Calculations on B2AsSb [P-4m2] (+2% biaxial strain in (001), no Poisson relaxation) with MACE-MPA-0+D3(BJ) (machine-learned potential) yield a lowest optical phonon frequency at Γ (imaginary shown as negative) of 126.3 cm⁻¹.

Calculations on ScBi2AlO6 [R3] with SevenNet-l3i5 (machine-learned potential) yield a lowest optical phonon frequency at Γ (imaginary shown as negative) of 76.74 cm⁻¹.

Calculations on strontium titanium oxide [P4mm] (biaxial ε∥ = +0.8%, (001) plane) with rigid-ion Morse (force field) yield a lowest optical phonon frequency at Γ (imaginary shown as negative) of 165.5 cm⁻¹.

Calculations on P-gold monobromide with PBE+D4 yield a lowest optical phonon frequency at Γ (imaginary shown as negative) of 20.92 cm⁻¹.